Computed values

* La2PdSn3 (Cm): r²SCAN density of electronic states at εF 0.52 per eV per atom
* KCuCrSe2S (P21/m, no. 11): r²SCAN density of electronic states at εF 0.28 per eV per atom
* NbWCo (Fddd, no. 70): r²SCAN density of electronic states at εF 1.05 per eV per atom
* Mn6NiPt (P4/mmm, no. 123): r²SCAN density of electronic states at εF 0.42 per eV per atom
* VW3Mo8 (Immm, no. 71): r²SCAN density of electronic states at εF 0.49 per eV per atom
* MnFePd3 (C2/m, no. 12): r²SCAN density of electronic states at εF 0.48 per eV per atom
* Ca2Pt4Ge3Bi (P-4m2, no. 115): r²SCAN density of electronic states at εF 0.45 per eV per atom
* TiNbVIr (F-43m, no. 216): r²SCAN density of electronic states at εF 0.61 per eV per atom